Within ωB97M-V//r²SCAN+rVV10, the reaction O-H* + MoO2(acac)2 → O-MoO2(acac)* + Hacac (MoO2(acac)2 = bis(acetylacetonato)dioxomolybdenum) at a full inhibitor layer of acetylacetone (enol) (bound by Hacac + OH* → C5H7O2* + H2O; 3.6 per nm²), less one molecule per cell, on amorphous Al$_{2}$O$_{3}$ with 7.2 OH/nm² (A = 1.11 nm² per cell) (remark: not checked against measurements; one patch of a glass that a learned potential made; the inhibitors move aside, over an unknown barrier; the slab has a lower form) is found to have a reaction energy (from the separated reactants to the adsorbed products) of -0.44 eV and a reaction energy (from the separated reactants to the separated products) of 0.17 eV. Within rev-vdW-DF2//r²SCAN+rVV10, the reaction HfCl4 → HfCl3* + Cl* on amorphous HfO2 with 6.7 F per nm² (1.19 nm² cell) (remark: r2SCAN+rVV10 missed its lab check on barriers; a lower path may exist; an unconfirmed saddle; one patch of a glass that a learned potential made; the saddle may be that of another motion; the slab has a lower form) is found to have a transition-state energy (relative to the separated reactants) of -0.91 eV. The reaction Al(iBu)3 → Al(iBu)2* + iBu* (Al(iBu)3 = triisobutylaluminium) at a full inhibitor layer of aniline (bound by aniline → C6H6N* + ½ H2; 1.9 per nm²), less one molecule per cell, on bare Ru(0001) (1.57 nm² cell) was studied in r²SCAN+rVV10 (remark: not checked against measurements), where its reaction energy (from the separated reactants to the adsorbed products) equals -2.85 eV. The reaction [C6H5O3P]H* + MoO2Cl2 → [C6H5O3P]MoO2Cl* + HCl at a full inhibitor layer of phenylphosphonic acid (bound by PhPO3H2 + OH* → PC6H6O3* + H2O; 3.4 per nm²), less one molecule per cell, on amorphous SiO$_{2}$ with 4.1 OH/nm² (cell footprint 1.45 nm², gas pressure set to 10 Pa) was studied in transition-state theory on optB88-vdW//r²SCAN+rVV10 (remark: not checked against measurements; one patch of a glass that a learned potential made; the slab has a lower form; with estimated vibrations), where its Arrhenius activation energy of the reaction from the adsorbed state (400 °C) equals 0.98 eV, its log10 of the rate constant of the reaction from the adsorbed state in s⁻¹ (400 °C) equals 5.9 and its log10 of the reaction probability per collision (400 °C) equals -1.8. The reaction Hf(MeCp)2Me2 → Hf(MeCp)Me2* + MeCp* (Hf(MeCp)2Me2 = dimethylbis(methylcyclopentadienyl)hafnium) at a full inhibitor layer of bis(dimethylamino)dimethylsilane (bound by SiMe2(NMe2)2 → SiC4H12N* + C2H6N*; 1.3 per nm²) on clean W(110) surface (cell footprint 1.48 nm², gas pressure set to 10 Pa) was studied in transition-state theory on optB88-vdW//r²SCAN+rVV10 (remark: not checked against measurements; from a constrained structure, not a true saddle; the inhibitors move aside, over an unknown barrier; with estimated vibrations), where its log10 of the rate constant of the reaction from the adsorbed state in s⁻¹ (250 °C) equals -35.1. Within optB88-vdW//r²SCAN+rVV10, the reaction Mo(CO)6 → Mo(CO)5* + CO* on bare CoSi2(111), ending in a Si-Co-Si trilayer (1.10 nm² cell) (remark: not checked against measurements; other bonds change too) is found to have a reaction energy (from the separated reactants to the adsorbed products, with the surface annealed) of -1.04 eV. The reaction Si(nPr)(OMe)3 → C6H15O3Si* + H* (by C-H scission; Si(nPr)(OMe)3 = trimethoxy(propyl)silane) on clean Co(0001) surface (A = 1.47 nm² per cell) was studied in r²SCAN+rVV10, where its C-H distance at the transition state (a bond that the reaction breaks) equals 1.62 Å, its lower bound on the transition state's imaginary frequency equals 749 cm-1 and its zero-point correction to the transition-state energy (relative to the separated reactants) equals -0.16 eV. Dicarbonyl(cyclopentadienyl)(ethyl)ruthenium adsorbed on a full inhibitor layer of butanethiol (bound by BuSH → C4H9S* + ½ H2; 6.1 per nm²), less one molecule per cell, on clean Cu(111) surface (cell footprint 1.48 nm², gas pressure set to 10 Pa) was studied in transition-state theory on rev-vdW-DF2//r²SCAN+rVV10 (remark: not checked against measurements; with estimated vibrations), where its log10 of the equilibrium fractional coverage by the intact molecule, ignoring reactions (250 °C) equals -10.4. Within transition-state theory on optB88-vdW//r²SCAN+rVV10, dicarbonyl(cyclopentadienyl)(ethyl)ruthenium adsorbed on a full inhibitor layer of bis(dimethylamino)dimethylsilane (bound by SiMe2(NMe2)2 → SiC4H12N* + C2H6N*; 1.1 per nm²), less one molecule per cell, on bare TiN(100) (1.78 nm² cell, gas at 10 Pa) (remark: not checked against measurements; with estimated vibrations) is found to have a log10 of the equilibrium fractional coverage by the intact molecule, ignoring reactions (250 °C) of -4.1. Within transition-state theory on r²SCAN+rVV10, H2 adsorbed on AlN(0001), with NH2 on three in four of the top Al atoms and NH3 on the rest, carrying the product of N-H* + Ru(dmpd)2 → N-Ru(dmpd)* + Hdmpd (A = 1.00 nm² per cell) (remark: not checked against measurements; the polar slab has an unscreened field; the precursor's own reaction is doubtful; the reference surface relaxed to a lower form) is found to have a log10 of the prefactor of molecular desorption in s⁻¹ (250 °C) of 11.8, a log10 of the rate constant of molecular desorption in s⁻¹ (150 °C) of 12.0, a log10 of the rate constant of molecular desorption in s⁻¹ (250 °C) of 12.0, a log10 of the rate constant of molecular desorption in s⁻¹ (350 °C) of 11.9 and a log10 of the rate constant of molecular desorption in s⁻¹ (450 °C) of 11.9. The reaction O-H* + Hf(NMe2)4 → O-Hf(NMe2)3* + HNMe2 (Hf(NMe2)4 = tetrakis(dimethylamido)hafnium) at a full inhibitor layer of (dimethylamino)trimethylsilane (bound by SiMe3(NMe2) + H* → SiC3H9* + C2H7N; 2.5 per nm²) on amorphous Si2N2O with 1.7 NH2, 3.4 OH and 3.4 NH per nm² (1.18 nm² cell, gas at 10 Pa) was studied in transition-state theory on optB88-vdW//r²SCAN+rVV10 (remark: not checked against measurements; from a constrained structure, not a true saddle; its edge-sharing tetrahedra may be unusually reactive; one patch of a glass that a learned potential made; the final products' energy is unknown; the slab has a lower form; with estimated vibrations), where its log10 of the net rate per site in s⁻¹, ignoring competing reactions (150 °C) equals -51.3, its log10 of the net rate per site in s⁻¹, ignoring competing reactions (250 °C) equals -43.3 and its log10 of the net rate per site in s⁻¹, ignoring competing reactions (350 °C) equals -37.8. Within transition-state theory on ωB97M-V//r²SCAN+rVV10, the reaction Ru(tmm)(CO)3 → Ru(tmm)(CO)2* + CO (Ru(tmm)(CO)3 = tricarbonyl(trimethylenemethane)ruthenium) on H/Ge(100)-(2×1) at one H per dimer atom (cell footprint 1.28 nm², gas pressure set to 10 Pa) (remark: r2SCAN+rVV10 missed its lab check on sticking probabilities; with estimated vibrations) is found to have a log10 of the net rate per site in s⁻¹, ignoring competing reactions (150 °C) of -12.4, a log10 of the net rate per site in s⁻¹, ignoring competing reactions (250 °C) of -9.9, a log10 of the net rate per site in s⁻¹, ignoring competing reactions (350 °C) of -8.2 and a log10 of the net rate per site in s⁻¹, ignoring competing reactions (450 °C) of -6.9. Within transition-state theory on r²SCAN+rVV10, the reaction HfCp(OMe)3 → Hf(OMe)3* + C5H5* (HfCp(OMe)3 = (cyclopentadienyl)trimethoxohafnium) on pristine C54-TiSi$_{2}$(001) (cell footprint 1.57 nm², gas pressure set to 10 Pa) (remark: this method missed its lab check on sticking probabilities; a higher saddle may lie on the way; other bonds change too; the product can fall back, so it assumes a further step that takes 1 s; the saddle may be that of another motion; the slab has a lower form; with estimated vibrations) is found to have a log10 of the net rate per site in s⁻¹, ignoring competing reactions (150 °C) of -3.3, a log10 of the net rate per site in s⁻¹, ignoring competing reactions (250 °C) of -2.5, a log10 of the net rate per site in s⁻¹, ignoring competing reactions (350 °C) of -2.0 and a log10 of the net rate per site in s⁻¹, ignoring competing reactions (450 °C) of -1.6. The reaction Ru(dmbd)(CO)2* + H2 → RuH(CO)2(dmbd·H)* on amorphous MoO3 with 4.1 OH per nm² (a model of molybdenum's native oxide), carrying the product of Ru(dmbd)(CO)3 → Ru(dmbd)(CO)2* + CO (cell footprint 1.46 nm², gas pressure set to 10 Pa) was studied in transition-state theory on optB88-vdW//r²SCAN+rVV10 (remark: not checked against measurements; from a constrained structure, not a true saddle; its electronic state is in doubt; one patch of a glass that a learned potential made; the precursor's own reaction is doubtful; the product can fall back, so it assumes a further step that takes 1 s; with estimated vibrations), where its log10 of the net rate per site in s⁻¹, ignoring competing reactions (150 °C) equals -8.4, its log10 of the net rate per site in s⁻¹, ignoring competing reactions (250 °C) equals -8.8, its log10 of the net rate per site in s⁻¹, ignoring competing reactions (350 °C) equals -9.1 and its log10 of the net rate per site in s⁻¹, ignoring competing reactions (450 °C) equals -9.3. The reaction Si3H8 → SiH(SiH3)2* + H* (opening one of the surface's Si-Ge bonds) on H-covered Si$_{0.5}$Ge$_{0.5}$(100)-(2×1) in which both atoms of every dimer carry one H each (A = 1.22 nm² per cell) was studied in r²SCAN+rVV10 (remark: one random arrangement of the alloy), where its length of the new Si-Ge bond in the product equals 2.38 Å and its length of the new H-Si bond in the product equals 1.49 Å. The reaction Ru(tmm)(CO)3 → Ru(tmm)(CO)2* + CO (Ru(tmm)(CO)3 = tricarbonyl(trimethylenemethane)ruthenium) at a full inhibitor layer of pinacolborane (bound by HBpin + H* → BC6H12O2* + H2; 1.7 per nm²) on amorphous Si3N4 with 4.3 NH2 and 4.3 NH per nm² (1.16 nm² cell) was studied in optB88-vdW//r²SCAN+rVV10 (remark: not checked against measurements; from a constrained structure, not a true saddle; its edge-sharing tetrahedra may be unusually reactive; one patch of a glass that a learned potential made; the constraint may raise the top; the slab has a lower form), where its transition-state energy (relative to the separated reactants) equals 2.27 eV, its activation barrier (from the adsorbed state) equals 3.03 eV and its shift of the transition-state energy by the inhibitor (inhibited less uninhibited surface, each at its best site) equals 1.57 eV.